First-principles data

[r²SCAN] CsMnVS4 (I-4): density = 3.04 g/cc, E_coh per atom = 4.08 eV/atom
[r²SCAN+rVV10] HoOCl (Pmmn): density = 5.66 g/cc, E_compound − E_competing phases = 91 meV/atom
[r²SCAN+U+rVV10] lithium manganese(III) oxide (Pmmn): density = 4.28 g/cc, E_compound − E_competing phases = 7 meV/atom; vs measured: density 4.2 g/cm³ (orthorhombic)
[r²SCAN] LiFe6PdN2 (Cm): density = 7.13 g/cc, E_coh per atom = 4.49 eV/atom, electronic density of states at the Fermi level N(E_F) = 0.445 per eV per atom
[r²SCAN+rVV10] Tl2NiPdCl6 (Fm-3m): density = 5.74 g/cc, E_compound − E_competing phases = 31 meV/atom, E_coh per atom = 3.22 eV/atom
[r²SCAN] Lu2O2Te (P-3m1): density = 9.49 g/cc, E_compound − E_competing phases = 77 meV/atom, E_coh per atom = 6.40 eV/atom
[r²SCAN] V2B3 (Cmcm), nonmagnetic calculation: density = 5.42 g/cc, E_coh per atom = 6.43 eV/atom, electronic density of states at the Fermi level N(E_F) = 0.39 per eV per atom
[r²SCAN] SmAg3(PO4)3 (Fm-3c): density = 4.81 g/cc, E_compound − E_competing phases = 64 meV/atom
[r²SCAN] MnSc2S4 (Fd-3m): density = 3.04 g/cc, E_compound − E_competing phases = -15 meV/atom, E_coh per atom = 5.20 eV/atom; vs measured: density 3.03 g/cm³ (spinel)
[r²SCAN] barium gallate (P6_322): density = 5.06 g/cc, E_coh per atom = 5.11 eV/atom
[r²SCAN] ScMnFeGe (F-43m): density = 6.51 g/cc, E_compound − E_competing phases = 384 meV/atom, E_coh per atom = 4.08 eV/atom, electronic density of states at the Fermi level N(E_F) = 0.61 per eV per atom
[r²SCAN] Li2Rh4ZnGa (P4/mmm): density = 9.08 g/cc, E_coh per atom = 4.03 eV/atom, electronic density of states at the Fermi level N(E_F) = 0.86 per eV per atom
[r²SCAN] CuMnO(PO4) (C2/c): density = 4.32 g/cc, E_coh per atom = 4.99 eV/atom
[r²SCAN] Mn2Co3NiSi2 (P-4m2): density = 7.48 g/cc, E_compound − E_competing phases = 1 meV/atom, E_coh per atom = 4.82 eV/atom, electronic density of states at the Fermi level N(E_F) = 0.19 per eV per atom
[PBE] LuIrBeSi2 (I-4m2): density = 9.50 g/cc, E_coh per atom = 5.59 eV/atom, electronic density of states at the Fermi level N(E_F) = 0.31 per eV per atom
[r²SCAN+rVV10] CsAlGe3O8 (P-1): density = 4.72 g/cc, E_compound − E_competing phases = 38 meV/atom, E_coh per atom = 5.23 eV/atom
[r²SCAN] lanthanum tungsten nitride (C2/c): density = 7.31 g/cc, E_compound − E_competing phases = 34 meV/atom, E_coh per atom = 6.44 eV/atom
[r²SCAN] CdAs2P2 (P2_1/c): density = 4.76 g/cc, E_compound − E_competing phases = 51 meV/atom, E_coh per atom = 2.79 eV/atom
[PBE] CaO2H2 (Pmmn): density = 2.18 g/cc, E_coh per atom = 4.31 eV/atom; vs measured: CaO2H2 (P-3m1): cohesive energy 2097.9 kJ/mol (298.15 K, enthalpy of atomisation at 298 K); CaO2H2 (portlandite, P-3m1): density 2.2415 g/cm³ (299 K, X-ray density)
[r²SCAN+rVV10] CsNbMo2Te3 (P2_1/m): density = 6.35 g/cc, E_compound − E_competing phases = 11 meV/atom, E_coh per atom = 4.50 eV/atom
[PBE] rutile hafnium oxide (P4_2/mnm): density = 9.06 g/cc, E_coh per atom = 7.65 eV/atom; vs measured: HfO2 (monoclinic, P21/c): cohesive energy 7.81 eV per atom (atomization enthalpy at 298 K, thermochemical cycle); HfO2 (phase not stated): density 10.2 g/cm³
[r²SCAN] LuBi(BO3)2 (P312): density = 6.82 g/cc, E_coh per atom = 6.23 eV/atom
[r²SCAN] MoMn4B5 (Cmcm): density = 6.88 g/cc, E_compound − E_competing phases = 36 meV/atom, E_coh per atom = 5.39 eV/atom, electronic density of states at the Fermi level N(E_F) = 0.30 per eV per atom
[r²SCAN] K3TlO3 (P2_1/c): density = 4.28 g/cc, E_coh per atom = 3.10 eV/atom